Computed values

silicon, complex formed by a substitutional gold dopant and a substitutional antimony dopant, charge +1, spin 1/2, about Cs symmetry, nucleus: Si with 4 Si at 2.35 to 2.37 Å, 7.81 Å from the atom with the most spin, mean of 2 alike | PBEsol on HSE06 geometries (remark: the ground state is unsure) | net spin on the atom (in its Voronoi cell) 0.017 electrons
gaseous YCl2(OSiMe3), name: dichloro(trimethylsiloxo)yttrium | ωB97X-D3(BJ) | zero-point energy 3.197 eV
gas-phase reaction MoCp2 + Si(OH)(OSiH3)3 → MoH(OSi(OSiH3)3)Cp2, second reactant: a molecular model of a lone silanol; surface modeled: silica | transition-state theory with Eckart tunneling on ωB97M-V//ωB97X-D3(BJ) (remark: not checked against measurements; needs a change of spin, so may be far slower; another path, which needs no crossing of spins, may set the rate) | log10 of the rate constant in cm³ molecule⁻¹ s⁻¹ (100 °C, singlet path, high-pressure limit) -21.1 | log10 of the rate constant in cm³ molecule⁻¹ s⁻¹ (200 °C, singlet path, high-pressure limit) -20.4 | log10 of the rate constant in cm³ molecule⁻¹ s⁻¹ (300 °C, singlet path, high-pressure limit) -19.9 | log10 of the rate constant in cm³ molecule⁻¹ s⁻¹ (400 °C, singlet path, high-pressure limit) -19.5
bare CoSi2(111), ending in a Si-Co-Si trilayer, Cl atom (bonded to Mo, and to Si of the surface; one of 2 alike) of intact adsorbed MoOCl4, coverage 0.91 per nm² | RPBE ΔSCF on r2SCAN+rVV10 geometries (remark: not checked against measurements; partly dissociated, with a bond stretched by over 18%; at best metastable, as a reacted form is lower) | core-level Cl 2p3/2 binding-energy shift (relative to Cl bonded to Mo in gaseous MoOCl4, after adding the adsorbate-free surface's work function) -1.89 eV
amorphous In-Ga oxide (In:Ga = 1:5), Ga atom (bonded to 4 O; 3.28 Å from the defect) at interstitial H (charge +1; as a hydroxyl; nearest metals Ga at 2.2 Å, Ga at 2.5 Å, In at 2.6 Å, Ga at 2.8 Å and Ga at 3.0 Å) | HSE06 on r2SCAN geometries (remark: such values missed their lab check; a learned potential made the glass) | quadrupole coupling C_Q of ⁷¹Ga -20.0 MHz
amorphous mixed oxide of indium, gallium and zinc in the atomic proportions 2:1:3, In atom (bonded to 6 O at 2.05 to 2.37 Å), quenched, defect-free, sample ID 6 | HSE06 on r2SCAN geometries (remark: such values missed their lab check, which had only other elements; a learned potential made the glass) | quadrupole coupling C_Q of ¹¹⁵In 270 MHz
bond-breaking step SiIN(CH₃)₂* → N(CH₃)₂* + SiI* on the Mo/Si-terminated (110) slab of tetragonal MoSi₂ | r2SCAN+rVV10//rev-vdW-DF2 (remark: the same calculation in rev-vdW-DF2 missed its lab check; an adsorbate has partly split) | activation barrier from the adsorbed reactant 1.12 eV
(0001)-oriented α-Al₂O₃ with a hydroxylated surface (15.3 bridging OH sites/nm²), band of the O-H stretch of OH bonded to two Al (the higher in wavenumber of 2 such; 2 modes per cell) at the reacting site before the step O-H* + HfBr4 → O-HfBr3* + HBr, supercell cross-section 1.4 nm² | r2SCAN+rVV10 (remark: not checked against measurements) | infrared intensity (per cell, field normal to the surface) 25 km/mol
Si0.5Ge0.5(100), with OH on each dimer's Si and H on its Ge, on alternate sides of the row, band of the antisymmetric Hf-Cl stretch of Cl bonded to Hf (mixed with the motion of the slab's own bonds; 2 modes per cell) at the reacting site after the step O-H* + HfCl4 → O-HfCl3* + HCl, 1.2 nm² cell | rev-vdW-DF2 (remark: one random arrangement of the alloy; the product may have lower forms) | mean length of the stretching bonds 2.328 Å
amorphous GeSe2, one Ne atom, at one cell's bottleneck, centred 2.06 Å from the nearest atom of the undisturbed glass, closest contact Ne to Se 2.75 Å | rev-vdW-DF2 on r2SCAN+rVV10 geometries (remark: not checked against measurements; a learned potential made the glass; the top is approximate, as no saddle converged) | barrier to permeation (highest point of the easiest path through the glass, relative to the free gas) 0.47 eV | barrier to diffusion (highest point of the easiest path through the glass, relative to the lowest site) 0.54 eV
gas-phase GeH₄ activation by MoCl₄ through oxidative addition to yield MoH(GeH₃)Cl₄ | ωB97X-D3(BJ) | reaction entropy at 298 K and 1 bar -146.1 J/(mol K) | zero-point contribution to the reaction enthalpy 9.0 kJ/mol
gas-phase reaction CH2CCHCHCHCCH → CH2CCHCCCCH + H2 | rev-vdW-DF2//PBE0-D3(BJ) (remark: not checked against measurements) | reaction enthalpy at 298 K 163.3 kJ/mol
gas-phase dissociation Te(tBu)Cl⁺ → Te(tBu)⁺ + Cl | ωB97M-V//ωB97X-D3(BJ) (remark: not checked against measurements) | dissociation energy at 0 K 2.71 eV
gas-phase dissociative ionization e⁻ + ZnMePh → ZnPh + CH3⁺ + 2 e⁻ | CCSD(T)//ωB97X-D3(BJ) (remark: not checked against measurements) | thermochemical threshold energy at 0 K 13.03 eV
polar orthorhombic hafnium oxide (Pca2₁), complex formed by a silicon atom occupying a hafnium lattice site and an oxygen self-interstitial, charge -1, spin 1/2, about C1 symmetry, nucleus: Hf with 8 O at 2.08 to 2.36 Å, 2.13 Å from the atom with the most spin | DD-PBE0 on HSE06 geometries (remark: this charge is never the stable one; the electron may be partly the host's own) | net spin on the atom (in its Voronoi cell) -0.011 electrons
amorphous InGaZnO4 (cooled at 3 K/ps), O atom (bonded to 1 In, 1 Ga and 1 Zn; 2.54 Å from the defect) at an O vacancy with one H 2.2 Å away (charge -1; as H on metal; the missing O was bonded to 1 In, 1 Ga and 2 Zn; the metals nearest to the vacant site are Ga at 1.7 Å, Zn at 1.8 Å, Zn at 2.3 Å, In at 2.4 Å and Zn at 2.9 Å) | HSE06 on r2SCAN geometries (remark: such values missed their lab check; a learned potential made the glass; metals trap two of the electrons, and in HSE06 such forms are almost never as stable as charge +1) | quadrupole coupling C_Q of ¹⁷O 5.43 MHz
ordered Hf₀.₅Zr₀.₅O₂ (Pc), complex formed by an oxygen vacancy defect and a hydrogen interstitial defect, on the O sublattice with 2 Hf and 2 Zr neighbours, average bond length 2.19 Å, total magnetization 0 μB for q = -1 and 1 μB for q = -2, in a metastable structure at q = -2 | DD-r2SCAN + one-dimensional multiphonon theory with HSE06 coupling (remark: from an extrapolated curve; such values missed their lab check badly, and real capture can be far faster) | direct multiphonon capture cross-section at 300 K (electron capture at charge -1) 4.9e-16 cm²
F-43m AlSb host with germanium incorporated at 3.12% of the antimony lattice positions (5.4×10²⁰ cm⁻³), neutral dopants in a periodic supercell, lattice constants fixed at the undoped r2SCAN+rVV10 values, without SOC | HSE06 on r2SCAN geometries (remark: not checked against measurements) | shift of the valence band edge on doping (aligned at the host's cores) 0.092 eV | spectral weight kept by the valence band edge 99 % | share of the valence band edge on Ge 3.3 % | shift of the conduction band edge on doping (aligned at the host's cores) 0.044 eV | spectral weight kept by the conduction band edge 100 % | share of the conduction band edge on Ge 0.7 %
amorphous In-Zn mixed oxide with a molar In-to-Zn ratio of 1:2, Zn atom (bonded to 5 O; 3.95 Å from the defect) at an O vacancy (charge 0; the missing O was bonded to 3 Zn; nearest metals Zn at 1.5 Å, Zn at 1.7 Å, Zn at 1.7 Å, Zn at 2.9 Å and Zn at 3.2 Å) | r²SCAN (remark: such values missed their lab check; a learned potential made the glass; the sign means little, as η is near 1) | quadrupole coupling C_Q of ⁶⁷Zn 12.1 MHz | field-gradient asymmetry η 0.94
aluminum nitride, phosphorus atom occupying an aluminum lattice site, M_tot = 0 μ_B at q = 0, M_tot = 1 μ_B at q = -1 | HISS (remark: one charge is never the lowest (negative U); such values missed their lab check) | emission width at 0 K (hole capture at charge -1) 0.59 eV
cubic yttrium oxide (Ia3̄), oxygen self-interstitial, M_tot = 1 μ_B at q = -1, M_tot = 0 μ_B at q = -2 | r²SCAN (remark: one charge is never the lowest (negative U); the host also self-traps holes; from an extrapolated curve; such barriers missed their lab check, and real ones can be far lower) | classical capture barrier from the configuration-coordinate curves (hole capture at charge -2) 0.01 eV | Marcus capture barrier (hole capture at charge -2) 0.00 eV
interfacial W in the Cu(111)/N-TaN(0001) coincidence interface (N-terminated TaN, WC structure type), one solute per 0.66 nm² of interface, lattice-matched at 4:3 surface cells with a 30° twist, mismatch strain of -0.6% and -0.6% taken up by TaN | r²SCAN (remark: not checked against measurements; an idealized interface, with no sites tried inside the TaN; the two sides sheared, so it depends on the coverage) | segregation energy from a substitutional site in bulk Cu (negative if bound) (most stable site) -2.30 eV
wet-etch step in which aqueous OH⁻ breaks the Si-Ge bond of the SiGe cluster model Si(GeH₃)(OH)₂-GeH₃, plus 4 explicit H2O, etchant conc. 1 M, proceeding associatively | r2SCAN-D4/SMD//B3LYP-D4 (remark: this method missed its lab check; the change with temperature is unreliable; ωB97M-V's barriers for Ge and SiGe are far above those from measured etch rates) | log10 of the Eyring rate per bond in s⁻¹ (80 °C, 1 mol/L of etchant) 4.2
oxygen vacancy near the a-SiO₂/a-InGaZnO₄ interface (model 2), 3.2 Å into the a-InGaZnO₄ from interface 1 | r²SCAN (remark: one site in one model; shallow levels aren't counted; the defect moves or rebonds away from this site; a lower state of another sort isn't counted; a lower structure may be missing) | stable charge across the gap of amorphous InGaZnO4 2 e